Computed values

LDA run on mercury dichloride (HgCl2), atomically thin sheet (remark: without LO-TO splitting) finished: highest zone-center phonon = 233 cm⁻¹
SevenNet-0 (machine-learned potential) run on Ge6STe5 [#1], biaxially strained by +0.5% in the (001) plane finished: volume = 28.2 Å³ per atom
r²SCAN run on In8SeSTe6 [Cmm2] (remark: doubtful: it includes the strain energy of another functional's geometry) finished: formation energy = -0.41 eV per atom
GGA-PBE run on ordered Ge1.5Si1.5N4 [#174], at p = 20 GPa finished: change in volume = -8.520 %
r2SCAN+rVV10 run on ferroelectric lithium metatantalate finished: computed smallest direct gap = 4.173 eV; vs experiment: smallest direct gap 4.9 eV (298 K)
rVV10 run on WS2, sheet finished: ionization energy = 5.82 eV
GGA-PBE run on InGaPAs [R3m] (remark: doubtful: it includes the strain energy of another functional's geometry) finished: formation energy = -0.25 eV per atom
GW (G0W0@PBE) run on 2H-zinc(II) selenide, initially wurtzite finished: computed band gap = 2.17 eV; vs experiment: band gap 2.8 eV (wurtzite, 0 K, direct)
GGA-PBEsol run on Hf4SnZn [#12], biaxially strained by +3% in the (001) plane finished: volume = 20.9 Å³ per atom
CHGNet 0.3.0 (machine-learned potential) run on Al5As4GaSb2 [#1], biaxially strained by -1% in the (100) plane finished: volume = 25.3 Å³ per atom
GGA-PBE run on CaMnO2 [#12], biaxially strained by -1.6% in the (001) plane finished: magnetic moment = 0.00 μB per atom
r2SCAN+rVV10 run on SeSnTe [#186] finished: formation energy = -0.07 eV per atom